First-principles data

HSE12 gives Ga2AlAsSb2 in P1 a photon energy at which the absorption coefficient reaches 10 μm⁻¹ of 2.284 eV, a reflectance at 589 nm of 34.89 %, a refractive index n (λ = 589 nm) of 3.862, a 589 nm extinction coefficient of 0.295, a refractive index n (λ = 193 nm) of 1.221 and a 193 nm extinction coefficient of 2.839. HSE06 predicts that BaCoSe2O8 in #12 has a photon energy at which the absorption coefficient reaches 10 μm⁻¹ of 6.858 eV, a reflectance at 589 nm of 6.632 %, a refractive index n (λ = 589 nm) of 1.694, a 589 nm extinction coefficient of 0.000, a refractive index n (λ = 193 nm) of 1.945 and a 193 nm extinction coefficient of 0.054. PBEsol+D3 predicts that Zn2SnSe2S2 in P2 has a photon energy at which the absorption coefficient reaches 10 μm⁻¹ of 2.202 eV, a reflectance at 589 nm of 26.72 %, a refractive index n (λ = 589 nm) of 3.081, a 589 nm extinction coefficient of 0.404, a refractive index n (λ = 193 nm) of 2.233 and a 193 nm extinction coefficient of 2.092. r2SCAN50 gives ordered Cd0.2Hg0.2Mg0.3Zn0.3Se in #6 a photon energy at which the absorption coefficient reaches 10 μm⁻¹ of 4.352 eV, a reflectance at 589 nm of 15.09 %, a refractive index n (λ = 589 nm) of 2.270, a 589 nm extinction coefficient of 0.000 and a refractive index n (λ = 193 nm) of 2.691. r2SCAN gives ordered Cu2ZnSi0.5Ge0.5Se4 in #38 a photon energy at which the absorption coefficient reaches 10 μm⁻¹ of 1.633 eV, a reflectance at 589 nm of 26.85 %, a refractive index n (λ = 589 nm) of 2.999, a 589 nm extinction coefficient of 0.637, a refractive index n (λ = 193 nm) of 2.440 and a 193 nm extinction coefficient of 1.700. HSE06 gives Ir4As4TeSe3 in R3 a photon energy at which the absorption coefficient reaches 10 μm⁻¹ of 2.698 eV, a reflectance at 589 nm of 36.68 %, a refractive index n (λ = 589 nm) of 4.072, a 589 nm extinction coefficient of 0.000, a refractive index n (λ = 193 nm) of 2.201 and a 193 nm extinction coefficient of 2.653. PBEsol gives Te substituting for S in MgSO4 in I-4 (1 in 4) a photon energy at which the absorption coefficient reaches 10 μm⁻¹ of 4.455 eV, a reflectance at 589 nm of 4.608 %, a refractive index n (λ = 589 nm) of 1.547, a 589 nm extinction coefficient of 0.000, a refractive index n (λ = 193 nm) of 1.679 and a 193 nm extinction coefficient of 0.015. DD-RSH-CAM gives Lu2NbVO8 in #119 a photon energy at which the absorption coefficient reaches 10 μm⁻¹ of 6.906 eV, a reflectance at 589 nm of 9.904 %, a refractive index n (λ = 589 nm) of 1.919, a 589 nm extinction coefficient of 0.000, a refractive index n (λ = 193 nm) of 2.367 and a 193 nm extinction coefficient of 0.001.